First-principles data

Task: estimate the RPBE on rescaled rev-vdW-DF2 geometries result for inward diffusion of O at the TiN(100) surface (1.4 O atoms/nm², from its most stable site up to 2.15 Å deep to that 2.15 to 4.3 Å deep) (remark: not checked against measurements; a host atom moved far off its site; not the effective barrier, as the route passes a lower minimum that would trap the atom).
Answer: transition-state energy relative to the initial state, excluding zero-point energy 3.29 eV

Task: estimate the RPBE on rescaled rev-vdW-DF2 geometries result for near-surface P out-diffusion in Ru(10-11) (P coverage 1.5 nm⁻², outward, lowest-energy site at 2.15–4.3 Å depth → lowest-energy surface site) (remark: not checked against measurements; metastable, as a structure with a displaced host atom lies over 1 eV lower; the saddle leads to a state with a displaced host atom; not the effective barrier, as the route passes a lower minimum that would trap the atom).
Answer: transition-state energy relative to the initial state, excluding zero-point energy 0.09 eV